Computed values

Sr2LuYAl2Ti2O12 (P1) by r²SCAN → volume per atom 10.9 Å³/atom